Computed values

| crystal | space group | case | theory | remark | E_f [eV] |
|---|---|---|---|---|---|
| HfCoAl | P31m, no. 157 | neutral Hf antisite on the Co site (HfCo) (9-fold site), 27-atom cell, from the pure elements | r2SCAN | - | 3.02 |
| TaSn3S8 | P-3m1 | neutral Ta-on-Sn antisite (site 1 of 2), 36-atom cell, from the pure elements | r²SCAN+D3(BJ) | - | -1.61 |
| Ti2Mn4Al3 | P-3m1, no. 164 | neutral Ti antisite on the Al site (TiAl) (next to 8 Mn and 6 Ti), 36-atom cell, from the pure elements | BEEF-vdW | doubtful: it includes the strain energy of another functional's geometry | 0.50 |
| Ga3AlSb4 | C2221 | neutral Ga vacancy (site 1 of 2), 32-atom cell, from the pure elements | HSE06 | doubtful: it includes the strain energy of another functional's geometry | 3.21 |
| Hg3Zn5S6Se2 | P3m1 | neutral Hg vacancy (site 1 of 3), 48-atom cell, from the pure elements | r²SCAN+rVV10 | - | 1.61 |
| Ba2F2BrI | P4mm, no. 99 | neutral Br vacancy (VBr), 24-atom cell, from the pure elements | r2SCAN | - | 4.54 |
| Hf4SnC2As | P-6m2 | neutral Hf vacancy (site 1 of 2), 32-atom cell, from the pure elements | PET-MAD-S 1.6 (machine-learned potential) | - | 4.74 |
| Sr2MgIr4Sb3 | P-4m2, no. 115 | neutral Mg self-interstitial (Mg_i), 30-atom cell, from the pure elements | r²SCAN+SOC | doubtful: it includes the strain energy of another functional's geometry | 2.63 |